1. Na2Li2MoO4 (C2/m): HSE (remark: doubtful: it includes the strain energy of another functional's geometry) formation energy -1.82 eV/atom